DFT results

r²SCAN run on amorphous indium-gallium oxide (1:5 In:Ga), Ga atom (bonded to 4 O; 3.07 Å from the defect) at an O vacancy holding one H (charge +1; as H on metal; the missing O was bonded to 3 Ga; nearest metals Ga at 1.9 Å, Ga at 2.1 Å, Ga at 2.4 Å, Ga at 3.4 Å and Ga at 3.6 Å) (remark: such values missed their lab check; a learned potential made the glass; includes a lasting rearrangement of the glass; the sign means little, as η is near 1) finished: ⁷¹Ga quadrupole coupling constant (C_Q) = 11.4 MHz, quadrupole asymmetry parameter η = 0.91